compound	space group	case	expt.	theory	remark	result
InO3Sc	R3c, #161	-	-	PBEsol	-	E_f -2.59 eV per atom
L12 TaCo3	Pm-3m	(111) surface, 8.4 Å film	-	PBE	-	vacuum work function 4.88 eV
ordered Sc0.75Al0.25N	I4/mmm, #139	Ti_{Sc} (site 2 of 2), 1 in 12	-	PBE	-	a-axis lattice constant 4.427 Å; cell parameter along the c axis 8.757 Å; average distance from the impurity site to the 6 nearest atoms 2.167 Å; lattice volume change on a per-atom basis -1.458 %
Fe3CoPdNi	Amm2	(010) surface, 7.1 Å film	-	PBEsol	-	net spin moment 1.83 μB/atom
WMoSe4	C2/m	sheet, 1 layer	-	PBE0@PBE	-	electron affinity (EA) 2.99 eV
FeB-type BMn	-	(001) slab, 8.2 Å film	-	LDA	-	net spin moment 0.73 μB/atom
dhcp Al	P63/mmc	-	Al (Fm-3m): band gap 0 eV (a metal, no gap)	PBE+D3(BJ)	-	computed band gap 0.00 eV
Li4C2PN3	Amm2	(110) surface, 4.0 Å film	-	PBEsol	-	electron affinity (EA) 1.58 eV
Al5GaN6	P31m, #157	(10-10) slab, 14.1 Å film	-	LDA	-	computed band gap 3.01 eV
BiSb3SeTe5	Cm, #8	Se_{Sb}× (site 2 of 3), 30-atom cell	-	PBE+D3(BJ)	-	avg. 1NN radial relaxation around the defect (+ outward, − inward) 0.002 Å; largest atomic shift in the host crystal 0.089 Å
ClK2PPb	Cmmm, #65	-	-	PBE+D3	doubtful: the k-mesh, or the interpolation on it, may be too coarse	atomic volume 33.9 Å^3/atom
AlSb	-	(110) slab, about 9 Å thick	-	HSE06@PBE	-	valence band maximum below the vacuum level 5.19 eV
ordered Mg0.2Zn0.8O	R3m, #160	Zn_{i}×, 30-atom cell, from the pure elements	-	SevenNet-l3i5 (machine-learned potential)	-	defect formation energy 3.09 eV
Ge3Si2Sn	P3m1, #156	-	-	PET-OMAD-S (machine-learned potential)	-	atomic volume 23.5 Å^3/atom
C6Si5Sn	P3m1, #156	V_{Sn}×, 48-atom cell	-	PBEsol+D3	doubtful: the moment doesn't fit the electron count, so bands are partly filled on this k-mesh	total magnetic moment per cell 1.079 μB; maximum site-projected spin moment 0.220 μB
ordered Ga0.5Al0.5N	Cm, #8	(010) slab, 6.3 Å film	-	HSE06@PBE	-	computed band gap 3.48 eV
GeHf2O6Sn	-	ultrathin sheet	-	LAK	doubtful	valence band maximum below the vacuum level 6.24 eV
NiAgAl2	R3m	(11-20) surface, 8.6 Å film	-	PBE	-	surface energy γ 1.07 J/m^2
TaWN2	P3m1	(11-20) surface, 9.1 Å film	-	vdW-DF2	-	density of electronic states g(E) within roughly 0.2 eV on either side of the Fermi level 0.420 states/eV per atom
zinc-blende GaN	F-43m, #216	(110) slab, 4.8 Å film	-	PBE	-	mean nearest-neighbor separation 1.892 Å; geometric slab thickness excluding atomic radii 3.314 Å; minimum interatomic distance 1.862 Å
Co3S2Sn2	R-3m, #166	V_{S}×, 28-atom cell, from the pure elements	-	PBE	-	defect formation energy 2.30 eV
PtZnGa2Al2	R3m	neutral Ga vacancy (4-fold site), 24-atom cell	-	PBE	-	density of electronic states g(E) within roughly 0.4 eV on either side of the Fermi level 0.366 states/eV per atom
Na2CdSi	F-43m	(110) surface, 12.3 Å film	-	PBE	doubtful	density of electronic states g(E) within roughly 0.2 eV on either side of the Fermi level 0.072 states/eV per atom
GaGe2Te2Tl	R3m, #160	-	-	PBE+D3(BJ)	-	atomic volume 29.5 Å^3/atom